Calculated properties

crystal	case	theory	remark	cross section at the 1st of 3 maxima in the O K-edge NEXAFS spectrum [Mb]	peak absorption cross section at the oxygen K edge (2nd peak out of 3) [Mb]	O K-edge XANES peak cross-section (peak 3 of 3) [Mb]
low-density a-InGaZnO4 model with ρ = 4.75 g·cm⁻³	O atom (neighbours Ga at 1.93 Å (which has 5 O), Zn at 2.09 Å (4 O), Zn at 2.09 Å (4 O), In at 2.17 Å (6 O)), defect-free, melt-quenched sample 7, broadened by 1 eV, energy scale aligned to the experimental peak of ZnO	LAK with a full core hole on r²SCAN geometries	not checked against measurements; a learned potential made the glass	1.09	0.68	0.45